Task: estimate the AK13 result for ScInSSe (space group R3m).
Answer: computed direct gap E_g,dir 1.537 eV

Q: What does M08-SO give for As4Se3Te3 (space group Cm) (-3% equibiaxial strain in (100), other strain components zero)?
A: The computed direct gap E_g,dir is 2.393 eV.

Q: What does DFT (LDA) give for dilead trioxide (space group P2_1/c) (P = 12 GPa)?
A: The computed direct gap E_g,dir is 1.046 eV.

Q: What does DFT-PBEsol give for Sc2Hf2O7 (space group C2/m)?
A: The computed direct gap E_g,dir is 4.547 eV.

Task: estimate the r²SCAN+rVV10 result for Ag8SF6 (space group R-3) (+1.5% biaxial strain in the (10-10) plane).
Answer: computed direct gap E_g,dir 0.483 eV

Q: What does DFT-HSE06 give for In5PAsSb3 (space group Imm2)?
A: The computed direct gap E_g,dir is 0.299 eV.

Q: What does DFT (LDA) give for CdHe2HfF6 (space group Fm-3m)?
A: The computed direct gap E_g,dir is 6.874 eV.

Task: estimate the DFT-HSE06 result for ZrSn2S2Se4 (space group P3m1).
Answer: computed direct gap E_g,dir 1.685 eV

Task: estimate the DFT-HSE06 result for CdZn3Se2Te2 (space group R3m).
Answer: computed direct gap E_g,dir 0.896 eV

Q: What does TASK give for Mg2CdSe2Te (space group Cmc2_1)?
A: The computed direct gap E_g,dir is 3.712 eV.

Q: What does r²SCAN+D3(BJ) give for GeSbSe3 (space group R-3) (on the lattice of SiSbSe3)?
A: The computed direct gap E_g,dir is 0.413 eV.

Q: What does PBEsol+D3(BJ) give for MgCd3S2Se2 (space group R3m) (P = 1.5 GPa)?
A: The computed direct gap E_g,dir is 0.798 eV.